{"compound": "clean TiN(100) versus amorphous Al₂O₃ with a surface OH density of 7.2 per nm²", "system": "initial uptake of bis(ethylbenzene)molybdenum with no inhibitor, precursor at 10 Pa", "method": "transition-state theory on rev-vdW-DF2//r²SCAN+rVV10 (no better than guessing on published processes)", "remark": "this method missed its lab check on sticking probabilities; first steps on ideal surfaces, not a film's selectivity; one patch of a glass that a learned potential made; the limits are for a further step that takes 1 s or no time; the slab has a lower form; this approach missed its lab check on selectivity; uptake on Al2O3 may be too low; uptake on TiN(100) may be too high", "log₁₀ of uptake rate on TiN(100) over Al₂O₃ (lower limit, 250 °C)": 3.9, "log₁₀ of uptake rate on TiN(100) over Al₂O₃ (lower limit, 350 °C)": 3.4, "upper limit of log10 of the uptake rate on TiN(100) over that on Al₂O₃ at 250 °C": 7.3, "upper limit of log10 of the uptake rate on TiN(100) over that on Al₂O₃ at 350 °C": 8.4}